Calculated properties

compound	space group	measured	theory	result
tetragonal Hf5MoSi4	P4/m	-	DFT-r2SCAN	ρ_calc 10.60 g/cm3; energy above the lowest-energy combination of other phases 7 meV/atom; cohesive energy Ec 6.43 eV atom⁻¹; total density of states (TDOS) at EF 0.37 per eV per atom
Rb4CuO2Br2	Ibam	-	r2SCAN+rVV10	ρ_calc 3.83 g/cm3; energy above the lowest-energy combination of other phases 65 meV/atom; cohesive energy Ec 3.28 eV atom⁻¹
orthorhombic NbMnCo	Cmcm	-	DFT-r2SCAN	ρ_calc 8.48 g/cm3; cohesive energy Ec 4.88 eV atom⁻¹; total density of states (TDOS) at EF 0.94 per eV per atom
hexagonal PdSn	P63/mmc	-	DFT-r2SCAN	ρ_calc 9.29 g/cm3; energy above the lowest-energy combination of other phases 18 meV/atom; cohesive energy Ec 4.17 eV atom⁻¹; total density of states (TDOS) at EF 0.45 per eV per atom
orthorhombic PuPtZn	Imma	-	DFT-PBE	ρ_calc 14.80 g/cm3; energy above the lowest-energy combination of other phases 91 meV/atom; cohesive energy Ec 3.93 eV atom⁻¹; total density of states (TDOS) at EF 2.70 per eV per atom
monoclinic TlBiSeBr2	P21/m	-	rev-vdW-DF2	ρ_calc 6.42 g/cm3; energy above the lowest-energy combination of other phases 41 meV/atom
monoclinic K3Cu4Co2S6	C2/m	-	DFT-r2SCAN	ρ_calc 3.90 g/cm3; cohesive energy Ec 3.76 eV atom⁻¹; total density of states (TDOS) at EF 0.526 per eV per atom
SnI2F2	C2/m	-	r2SCAN+rVV10	ρ_calc 4.95 g/cm3; energy above the lowest-energy combination of other phases -15 meV/atom; cohesive energy Ec 3.19 eV atom⁻¹
monoclinic Zr2Te3I4	Cm	-	r2SCAN+D4	ρ_calc 5.22 g/cm3; energy above the lowest-energy combination of other phases 40 meV/atom
BaAg3(PO4)2	C2/m	-	DFT-r2SCAN	ρ_calc 5.68 g/cm3; energy above the lowest-energy combination of other phases 44 meV/atom; cohesive energy Ec 4.72 eV atom⁻¹
monoclinic KN3	C2/m	KN3 (I4/mcm): density = 2.04 g/cm³ (293 K)	DFT-r2SCAN	ρ_calc 2.02 g/cm3; energy above the lowest-energy combination of other phases 23 meV/atom; cohesive energy Ec 3.97 eV atom⁻¹
tetragonal Sc2BeSi2	P4/mbm	-	DFT-r2SCAN	ρ_calc 3.17 g/cm3; energy above the lowest-energy combination of other phases 103 meV/atom; cohesive energy Ec 4.84 eV atom⁻¹; total density of states (TDOS) at EF 0.24 per eV per atom
LaPO4	I41/amd	LaPO4 (monazite, P21/c): density = 5.08 g/cm³ (calculated from cell)	DFT-r2SCAN	ρ_calc 4.69 g/cm3; energy above the lowest-energy combination of other phases 42 meV/atom; cohesive energy Ec 6.37 eV atom⁻¹
orthorhombic La3Cu4Sn4	Immm	-	DFT-r2SCAN	ρ_calc 7.55 g/cm3; energy above the lowest-energy combination of other phases 6 meV/atom; cohesive energy Ec 4.24 eV atom⁻¹; total density of states (TDOS) at EF 0.26 per eV per atom
MgCu	Pm-3m	-	DFT-r2SCAN	ρ_calc 4.81 g/cm3; cohesive energy Ec 2.86 eV atom⁻¹; total density of states (TDOS) at EF 0.28 per eV per atom
tetragonal Re2Al	I4/mmm	-	DFT-PBE	ρ_calc 15.29 g/cm3; energy above the lowest-energy combination of other phases -49 meV/atom; cohesive energy Ec 6.62 eV atom⁻¹; total density of states (TDOS) at EF 0.48 per eV per atom
Fe2Co3	R-3m	-	DFT-r2SCAN	ρ_calc 8.47 g/cm3; energy above the lowest-energy combination of other phases 28 meV/atom; cohesive energy Ec 4.85 eV atom⁻¹; total density of states (TDOS) at EF 0.50 per eV per atom
rhombohedral BiCrO3	R3c	BiCrO3 (perovskite, C2/c): density = 8.715 g/cm³ (from unit-cell volume)	r2SCAN+U	ρ_calc 8.58 g/cm3; energy above the lowest-energy combination of other phases 18 meV/atom
Ni4BeAs	P21/m	-	DFT-PBE	ρ_calc 8.05 g/cm3; energy above the lowest-energy combination of other phases 39 meV/atom; cohesive energy Ec 4.54 eV atom⁻¹; total density of states (TDOS) at EF 0.43 per eV per atom
α-PbO2-type MgH2	-	MgH2 (P42/mnm): cohesive energy = 2.27 eV per atom; MgH2 (TiO2 type, P42/mnm): density = 1.42 g/cm³	DFT-r2SCAN	ρ_calc 1.47 g/cm3; energy above the lowest-energy combination of other phases -263 meV/atom; cohesive energy Ec 2.39 eV atom⁻¹
hexagonal RbTaF6	P63mc	-	DFT-PBE	ρ_calc 2.35 g/cm3; energy above the lowest-energy combination of other phases 38 meV/atom; cohesive energy Ec 5.23 eV atom⁻¹
t-ZrO2	-	density = 6.1 g/cm³ (tetragonal, high-temperature form); ZrO2 (phase not stated): cohesive energy = 7.7 eV per atom (heat of atomization, solid oxide)	DFT-PBE	ρ_calc 5.91 g/cm3; energy above the lowest-energy combination of other phases 36 meV/atom; cohesive energy Ec 7.53 eV atom⁻¹
monoclinic UFeSi2	P21/m	-	DFT-PBE	ρ_calc 9.12 g/cm3; energy above the lowest-energy combination of other phases 19 meV/atom; cohesive energy Ec 5.54 eV atom⁻¹; total density of states (TDOS) at EF 1.36 per eV per atom
β-YAl3	R-3m	YAl3 (hexagonal, high-temperature): density = 3.6 g/cm³	DFT-r2SCAN	ρ_calc 3.64 g/cm3; energy above the lowest-energy combination of other phases 8 meV/atom; cohesive energy Ec 4.18 eV atom⁻¹; total density of states (TDOS) at EF 0.31 per eV per atom